Calculated properties

With rev-vdW-DF2, we obtain for atomic Cl on the Al-terminated Al3Ti(110) surface (1.4 Cl atoms/nm², most stable site) a frequency ν of the softest of the three localized Cl modes with the host held fixed of 54 cm^-1, a middle of three vibrational eigenfrequencies with only the Cl atom free to move of 84 cm^-1 and a highest of three vibrational eigenfrequencies with only the Cl atom free to move of 218 cm^-1.